Q: What does r²SCAN on r²SCAN+rVV10 geometries give for a surface Ti atom (bonded to 5 N, and to O of the adsorbate; 0.2 Å above the adsorbate-free surface's top heavy atom) beside the adsorbed product of the step MoO2Cl2 → MoO2Cl* + Cl* on bare TiN(100) (coverage 0.86 per nm²) (remark: the product may have lower forms)?
A: The Ti Bader charge (ground state) is 1.95 e and the Bader atomic charge q(Ti) in the core-hole final state, hole charge counted is 1.59 e.

Q: What does r²SCAN on r²SCAN+rVV10 geometries give for a surface Ti atom (bonded to H and 8 Si, and to Si of the adsorbate; 0.1 Å above the adsorbate-free surface's top heavy atom) beside intact adsorbed SiH2Cl2 on bare C54-TiSi2(001) (coverage 0.64 per nm²) (remark: the thin slab distorts; the surface is metastable, as it has a lower form; at best metastable, as a reacted form is lower)?
A: The Ti Bader charge (ground state) is 1.30 e and the Bader atomic charge q(Ti) in the core-hole final state, hole charge counted is 0.90 e.